DFT results

diamond cubic silicon, C–O complex (C_{Si}–O_{i}), charge 0, Cs symmetry, local vibrational mode: the 5th highest of 5
functional: r2SCAN meta-GGA
proportion of the vibrational mode's kinetic energy localised on the carbon of the defect: 0.76
kinetic energy fraction of the mode localized on the larger contributor of the 2 Si neighbors at 2.03 Å from the defect C: 0.06
kinetic energy fraction of the mode localized on the smaller contributor of the 2 Si neighbors at 2.03 Å from the defect C: 0.06
fraction of the mode's kinetic energy on a Si atom 1.61 Å from the defect's O atom: 0.04
fraction of the mode's kinetic energy on a Si atom 1.97 Å from the defect's C atom: 0.03
angle between ⟨110⟩ and the displacement of the defect C atom: 0 degrees